Calculated properties

the reaction SiH4* → SiH3* + H* on Ru(0001) precovered with 6.9 Cl per nm², 1.02 nm² cell by harmonic transition-state theory on rev-vdW-DF2 (remark: this method missed its lab check on clean surfaces' barriers) → lg(k_rev/s⁻¹) at 300 °C, site-normalised, unit coverages 9.6
Si(100)-2×1 saturated with coadsorbed OH and H (one pair per dimer, all OH on one side of the row), reaction O-H* + ZrCp(NMe2)3 → O-Zr(C5H5)(NMe2)2* + HNMe2 (first ligand exchange), 1.18 nm² cell by r²SCAN+rVV10 (remark: its k-points omit Γ, so the gap may be too wide) → top of the slab's occupied states referenced to vacuum before the step -4.94 eV, vacuum-referenced LUMO level of the slab prior to the reaction -3.39 eV, energy of the slab's highest occupied state with respect to vacuum after reaction and desorption of any gaseous byproduct -4.46 eV, vacuum-aligned lowest empty level of the slab after reaction and purge of any gaseous product -2.93 eV
gaseous PtCl(tmeda), name: chloro(tetramethylethylenediamine)platinum by ωB97M-V//ωB97X-D3(BJ) (remark: not checked against measurements) → adiabatic EA with rearrangement of the anion 0.94 eV
polar orthorhombic (Pca21) HfO₂ with Be on 3.12% of the cation sites and compensating vacancies on 1.56% of the O sites, clamped to the polar phase's (001) plane at +2% biaxial strain, in its own lowest orientation, one quasi-random Hf31BeO63 cell by LDA (remark: not checked against measurements) → shortest axis of the pseudocubic unit cell 4.918 Å, intermediate axis length of the pseudocubic unit cell 5.092 Å, long-axis lattice parameter of the pseudocubic cell 5.286 Å
glassy LaAlO₃, one He atom, at one cell's bottleneck, in a ring of 3 Al, 1 La and 4 O atoms, centred 2.04 Å from the nearest atom of the undisturbed glass, closest contact He to O 2.20 Å by r²SCAN+rVV10 (remark: not checked against measurements; a learned potential made the glass) → permeation barrier (highest point on the lowest-barrier path through the glass, relative to the free gas) 1.08 eV, zero-point energy correction to the permeation barrier 0.08 eV
GaS monolayer on a polar CuGaP₂Se₆ monolayer, √3×√3 on 1×1 cells, rotated by 30°, the polar layer strained to fit, as the polar layer's dipole switches from away from GaS to toward it by rev-vdW-DF2 with spin-orbit coupling (remark: not checked against measurements) → Δ[⟨φ⟩(GaS atoms) − ⟨φ⟩(polar-layer atoms)] 0.251 V
gallium(III) nitride, Nᵢ–Si_Ga complex, charge +1, Cs symmetry, local vibrational mode: the 10th highest of 11, in a phonon gap by r²SCAN (remark: its lab check passed, but had no case like this) → harmonic frequency ω 386 cm-1, ν̃_harm (¹⁴N → ¹⁵N at the defect's N) 386 cm-1, ω_harm (defect ²⁸Si → ³⁰Si) 381 cm-1
V_In near the Al₂O₃/In-terminated InP(001) interface, 1.2 Å into the InP from interface 1, the upper cation-terminated (001) face of InP against Al2O3, at a site bonded to 2 O + 2 P by HSE06 (remark: one site in one model; includes a wider rearrangement of the stack; not converged with the cell's size; this method missed its lab check; includes rebonding) → total mass-weighted displacement, +1/-1 19.3 amu^½ Å